Calculated properties

We ran r2SCAN on Ba3Mg4Zn2Sb6 in P31m (-2.4% uniaxial strain along [11-20]) and found that its hole mass (harmonic mean over directions) is 0.217 m_e, its energy relative to the unstrained cell is 3.744 meV/atom and its uniaxial stress, positive in tension is -1.584 GPa.
We ran r2SCAN+D3(BJ) on Mo2W2S2Te5Se in Cm, No. 8 (+1.5% biaxial strain in the (001) plane) and found that its hole mass (harmonic mean over directions) is 1.397 m_e, its energy relative to the unstrained cell is 5.664 meV/atom and its mean in-plane stress, positive in tension is 2.605 GPa.
We ran r2SCAN+rVV10 on C4H6N6S3 in C2/c and found that its hole mass (harmonic mean over directions) is 1.942 m_e.
We ran PBEsol on NbTaO5 in Pm, No. 6 (remark: doubtful) and found that its hole mass (harmonic mean over directions) is 2.149 m_e.
When C18H14O2Se2 in P-1, No. 2 (+1.5% biaxial strain in the (010) plane, other dimensions held) is calculated with r2SCAN+rVV10+SOC (remark: doubtful), the hole mass (harmonic mean over directions) is 1.610 m_e.
When Cd2Hg2SSe3 in P3m1 is calculated with MVS, the hole mass (harmonic mean over directions) is 0.322 m_e.
When Lu2CN2O2 in P-3m1, No. 164 is calculated with r2SCAN, the hole mass (harmonic mean over directions) is 2.092 m_e, the shear modulus (Hill average) is 22.41 GPa, the Young's modulus (Hill average) is 63.80 GPa, the elastic constant C11 is 196.4 GPa and the elastic constant C12 is 101.9 GPa.
We ran r2SCAN on C7H5Cl2NO2 in P-1 (remark: doubtful) and found that its hole mass (harmonic mean over directions) is 4.132 m_e.
When MgPb4S3Se2 in I4mm, No. 107 (+3% shear strain between [100] and [001]) is calculated with r2SCAN+rVV10 (remark: doubtful: the cells may differ in a second way, such as a distortion that only some of them made, so their differences needn't come from the stated change), the hole mass (harmonic mean over directions) is 0.282 m_e.
We ran LDA on In2Al2STe3 in P3m1 and found that its hole mass (harmonic mean over directions) is 0.183 m_e.
When TaVO5 in Pmc21 is calculated with LAK (remark: doubtful), the hole mass (harmonic mean over directions) is 6.151 m_e.
When stibnite (Sb2S3) (+2.25% shear strain between [001] and [010]) is calculated with r2SCAN+rVV10, the hole mass (harmonic mean over directions) is 0.706 m_e.
When NbLa3O7 in Pnma, No. 62 (-1.2% biaxial strain in the (100) plane) is calculated with r2SCAN, the hole mass (harmonic mean over directions) is 2.298 m_e, the energy relative to the unstrained cell is 2.631 meV/atom and the mean in-plane stress, positive in tension is -2.360 GPa.
When Li7TaO6 in R3 (+4.5% shear strain between [11-20] and [1-100]) is calculated with PBEsol, the hole mass (harmonic mean over directions) is 1.161 m_e, the energy relative to the unstrained cell is 2.917 meV/atom and the shear stress is 2.249 GPa.
When Sc3InAlN5 in R3m (at 6 GPa) is calculated with MS2, the hole mass (harmonic mean over directions) is 0.613 m_e.
When CsRbH2 in P4/mmm is calculated with AM05, the hole mass (harmonic mean over directions) is 0.467 m_e, the shear modulus (Hill average) is 8.70 GPa, the Young's modulus (Hill average) is 21.09 GPa, the elastic constant C11 is 43.04 GPa and the elastic constant C12 is -3.50 GPa.
We ran rev-vdW-DF2 on CdI2-type SnSe2 (+1.5% biaxial strain in the (10-10) plane) (remark: doubtful: the gap is so narrow that the bands may be inverted) and found that its hole mass (harmonic mean over directions) is 0.679 m_e.
We ran vdW-DF-cx on Ga2Se2S in R3m, No. 160 (remark: doubtful: the cells may differ in a second way, such as a distortion that only some of them made, so their differences needn't come from the stated change) and found that its hole mass (harmonic mean over directions) is 0.700 m_e, its shear modulus (Hill average) is 18.81 GPa, its Young's modulus (Hill average) is 49.21 GPa, its elastic constant C11 is 99.54 GPa and its elastic constant C12 is 45.00 GPa.
When Rb3KIn4As4H4 in R3m is calculated with r2SCAN (remark: doubtful), the hole mass (harmonic mean over directions) is 0.191 m_e.
When Rb4HfS4 in I-42m is calculated with r2SCAN, the hole mass (harmonic mean over directions) is 2.940 m_e.
When Sc2Se2Te in R3m, No. 160 is calculated with rVV10, the hole mass (harmonic mean over directions) is 0.413 m_e, the shear modulus (Hill average) is 20.53 GPa, the Young's modulus (Hill average) is 51.65 GPa, the elastic constant C11 is 88.29 GPa and the elastic constant C12 is 23.63 GPa.
When ScMgNO in Pbcm, No. 57 (at 4.5 GPa) is calculated with TASK (remark: doubtful), the hole mass (harmonic mean over directions) is 0.508 m_e.
When SiC in P3m1 (-1% uniaxial strain along [1-100]) is calculated with r2SCAN, the hole mass (harmonic mean over directions) is 0.621 m_e, the median energy of the optical transitions is 8.050 eV, the energy relative to the unstrained cell is 1.656 meV/atom and the uniaxial stress, positive in tension is -5.064 GPa. Measurements on SiC (6H, P63mc) find a hole mass of 1 m_e (p-type, Hall measurements).
We ran PBEsol on Ca3PbO4 in Pm-3m, No. 221 and found that its hole mass (harmonic mean over directions) is 0.106 m_e, its shear modulus (Hill average) is 62.86 GPa, its Young's modulus (Hill average) is 158.5 GPa, its elastic constant C11 is 206.7 GPa and its elastic constant C12 is 62.28 GPa.